Calculated properties

r2SCAN meta-GGA run on (221) AgAuZn2 surface (Fm-3m, #225) finished: surface energy = 1.0 J/m2
r2SCAN meta-GGA run on (110) face-centered cubic Ac surface finished: surface energy = 0.7 J/m2
r2SCAN meta-GGA run on BaCu2O2 (I41/amd), (101) surface finished: surface energy = 0.8 J/m2
r2SCAN meta-GGA run on (11-20) BFe4Gd surface (P6/mmm, #191) finished: surface energy = 2.2 J/m2